DFT results

rhombohedral Ca2NiRh3 (#166), (01-12) slab, no spin by r²SCAN => surface energy 1.57 J/m²
tetragonal CuAl3As2Se2 (#115), neutral vacancy on the Se sublattice by r²SCAN => net magnetic moment of the vacancy supercell relative to the pristine supercell 0.00 μB